Calculated properties

Q: What does r2SCAN meta-GGA give for Au2RhSr6N (#14)?
A: The volume is 30.0 Å³ per atom.

Q: What does r2SCAN meta-GGA give for Ta2YK3O8 (#164)?
A: The volume is 17.5 Å³ per atom.